Calculated properties

* Ti2GeN (P63/mmc, no. 194): r2SCAN meta-GGA electrons per atom (filled shells, N 2p) 4.1, band centre from the Fermi level (filled shells, N 2p) -5.77 eV
* C10H4Br4N2 (Cc): r2SCAN+rVV10 electrons per atom (filled shells, C 2p) 2.6, band centre from the valence band top (filled shells, C 2p) -4.94 eV, electrons per atom (filled shells, H 1s) 0.7, band centre from the valence band top (filled shells, H 1s) -5.76 eV, electrons per atom (filled shells, N 2p) 3.6, band centre from the valence band top (filled shells, N 2p) -3.88 eV